Computed values

r²SCAN run on Cd3STe2 (Imm2), (010) surface, 13.3 Å film finished: calculated band gap = 1.51 eV
MS1 run on Ag₈Al₃ (C2/m), (001) surface plane, 10.1 Å film finished: surface formation energy = 1.19 J/m^2
r²SCAN run on Hf2Zr2CN3 (P3m1) finished: mean density of states in a window of roughly ±0.4 eV centred on E_F = 0.243 states/eV per atom
r²SCAN+SOC run on InAl3P2Sb2 (Cmm2), Se substituting for Sb, 1 in 8 (remark: doubtful: it includes the strain energy of another functional's geometry) finished: ΔE_sub = -0.32 eV
optB88-vdW run on monoclinic MoReS3Se (#8), neutral S-on-Re antisite (next to 6 S), 24-atom supercell finished: mean density of states in a window of roughly ±0.4 eV centred on E_F = 0.339 states/eV per atom
r²SCAN run on BiAsSe₃, neutral selenium vacancy defect (VSe) (next to 3 As) in a sheet, 45-atom cell finished: E_vac − E_F = 4.52 eV
GGA-PBEsol run on WC-type niobium nitride (P6̄m2), niobium-site cadmium (CdNb), 1 in 18 finished: ΔE_sub = 5.11 eV
r²SCAN run on BaScAs (P4/nmm), (101) surface, 11.9 Å film finished: ⟨d_NN⟩ = 2.925 angstrom, distance between the top and bottom atomic planes of the slab = 10.80 angstrom, shortest interatomic distance d_min = 2.648 angstrom
AM05 run on Ru₅Co₃Ge₂Si₆ (P4mm), silicon-site nickel (NiSi) (site 4 of 6), 16.7% Ni finished: mean density of states in a window of roughly ±0.4 eV centred on E_F = 0.618 states/eV per atom, degree of spin polarisation around E_F = -12.63 %, largest local magnetic moment (spin contribution) = 0.663 μ_B
TASK run on IrPTe (Pbca), (001) surface plane, 6.1 Å film finished: valence band maximum below the vacuum level = 5.12 eV
rVV10 run on In2Sb4Se4Te5 (Cm), sheet, 2 layers finished: calculated lowest direct bandgap = 0.263 eV
HSE run on Y₄Nb₂Ir₈GaSi₅ (C2), close pair finished: mean density of states in a window of roughly ±0.4 eV centred on E_F = 0.411 states/eV per atom